DFT results

Q: What does DFT-r2SCAN give for Ba3Au4Al4 [I-43m]?
A: The bandgap calculated with spin–orbit coupling (SOC) is 0.00 eV.

Task: estimate the DFT-r2SCAN result for monoclinic TiPt$_6$Cu$_3$ [P2$_1$/m].
Answer: bandgap calculated with spin–orbit coupling (SOC) 0.00 eV

Task: estimate the DFT-r2SCAN result for hexagonal Ti$_3$PtC$_2$ [P6$_3$/mmc].
Answer: bandgap calculated with spin–orbit coupling (SOC) 0.00 eV

Q: What does DFT-r2SCAN give for monoclinic Co$_3$Ni$_4$Ir [C2/m]?
A: The bandgap calculated with spin–orbit coupling (SOC) is 0.00 eV.